First-principles data

## galenobismutite (Bi2PbS4)
perturbation theory (r2SCAN) results
ε_∞ (AMSET input): 13.2

## P3SSb4 in Pm
r2SCAN+rVV10 results
density: 5.45 g/cm3
formation energy with respect to competing phases: 149 meV/atom
energy of cohesion: 3.02 eV/atom
N(E_F): 0.29 per eV per atom

## CdLi2S8Sn3 in R-3m, spin polarisation off
r²SCAN results
density: 3.98 g/cm3
energy of cohesion: 3.45 eV/atom

## AgZnGaTe3 in Cm, temperature: 300, mass of: Te, mass: 79.0
Boltzmann equation in r2SCAN+rVV10, with Te's mass set to 79 results
κ_l,avg (300 K, BTE, r2SCAN, mass of one element modified): 2.88 W/mK
largest principal value of the r2SCAN BTE lattice thermal conductivity tensor at room temperature with the mass of one element artificially altered: 3.38 W/mK
lattice thermal conductivity along the least conductive direction at room temperature (BTE, r2SCAN, one element's atomic mass modified): 2.54 W/mK
κ_L,max/κ_L,min at room temperature (r²SCAN, BTE, mass of one element modified): 1.33
κ_lat (avg., isotopically pure, 300 K, r2SCAN-BTE, mass of one element modified): 2.90 W/mK
mean relative phonon linewidth at room temperature (BTE, r2SCAN, one element's mass changed): 2.86 %